Simulation summary

rhombohedral CdPb₃S₂Se₂ (space group R3m), -2.25% biaxial strain in the (11-20) plane, other dimensions held
functional: DFT (r2SCAN)
direction-averaged hole mass mh (harmonic mean): 0.282 mₑ
strain energy per atom: 12.31 meV atom⁻¹
mean in-plane normal stress in the tension-positive convention: -3.380 GPa

monoclinic C₄H₅N₂O₃P (space group P2₁/c), at 3 GPa
functional: AK13
remark: doubtful
direction-averaged hole mass mh (harmonic mean): 4.434 mₑ

tetragonal Ba₂Se₃Sr₂Te (space group I4/mmm), at 8 GPa
functional: DFT-PBEsol
remark: doubtful
direction-averaged hole mass mh (harmonic mean): 0.315 mₑ

orthorhombic CO₂ (space group Pbcn)
functional: vdW-DF3-opt2
remark: doubtful
direction-averaged hole mass mh (harmonic mean): 3.496 mₑ

orthorhombic AgClH₂O (space group Pmma), -1% biaxial strain in the (001) plane
functional: DFT (LDA)
remark: doubtful
direction-averaged hole mass mh (harmonic mean): 1.061 mₑ

monoclinic C₂H₈BrN (space group C2/m)
functional: vdW-DF
remark: doubtful
direction-averaged hole mass mh (harmonic mean): 2.474 mₑ

monoclinic CHN₅O₃ (space group Cc)
functional: mTASK
remark: doubtful
direction-averaged hole mass mh (harmonic mean): 5.231 mₑ

monoclinic Al₂Ga₃P₄Sb (space group Cm)
functional: DFT-PBEsol
remark: doubtful
direction-averaged hole mass mh (harmonic mean): 0.279 mₑ